Simulation summary

intermetallic MoFeRh2 [I4/mmm] | DFT (r2SCAN) | interband ε_2 at 0.5 eV: 24 | interband ε_2 at 0.75 eV: 27 | interband ε_2 at 1 eV: 32 | interband ε_2 at 1.25 eV: 43 | interband ε_2 at 1.5 eV: 46 | interband ε_2 at 2 eV: 40
lead cobalt plutonium oxide Pb2CoPuO6 [C2/m] | r2SCAN+U | E_form: -1.82 eV atom⁻¹